Computed values

r²SCAN+rVV10 predicts that the reaction Mo(C6H6)2 → C12H11Mo* + H* (by C-H scission) on bare Co(0001) (0.84 nm² cell) (remark: crowded by its periodic images) has a Bader charge of the reacting Co atom at the transition state of 0.12 e, a Bader charge of the reacting C atom at the transition state of -0.31 e and a Bader charge of the reacting H atom at the transition state of -0.12 e.

r²SCAN+rVV10 gives the reaction Ru(dmbd)(CO)3 → C9H9O3Ru* + H* (by C-H scission; Ru(dmbd)(CO)3 = tricarbonyl(2,3-dimethylbutadiene)ruthenium) on wurtzite CoO(0001) with 5.7 bridging OH per nm² (a model of cobalt's native oxide) (1.40 nm² cell) a Bader charge of the reacting Co atom at the transition state of 1.24 e, a Bader charge of the reacting O atom at the transition state of -1.22 e, a Bader charge of the reacting C atom at the transition state of -0.34 e and a Bader charge of the reacting H atom at the transition state of 0.44 e.

r²SCAN+rVV10 gives the reaction CoCp(CO)2 → Co(C5H5)(CO)* + CO* (dissociative adsorption) on bare Rh(111) surface (lateral cell area of 0.99 nm²) (remark: r2SCAN+rVV10's magnetism here may be an artefact) a Bader charge of the reacting Co atom at the transition state of 0.63 e and a Bader charge of the reacting C atom at the transition state of 0.91 e.

r²SCAN+rVV10 predicts that the reaction CoCp(CO)2 → Co(C5H5)(CO)* + CO* (CoCp(CO)2 = dicarbonyl(cyclopentadienyl)cobalt) at a full inhibitor layer of butanethiol (bound by BuSH → C4H9S* + ½ H2; 5.7 per nm²), less one molecule per cell, on pristine Ru(0001) (slab cell with a surface area of 1.57 nm²) (remark: the inhibitors move aside, over an unknown barrier) has a Bader charge of the reacting Co atom at the transition state of 0.57 e and a Bader charge of the reacting C atom at the transition state of 0.75 e.

r²SCAN+rVV10 gives the reaction H2 → H* + H* on bare CoSi2(111) slab with a Si-Co-Si top trilayer (slab cell with a surface area of 1.10 nm²) a Bader charge of the reacting Co atom at the transition state of -0.74 e.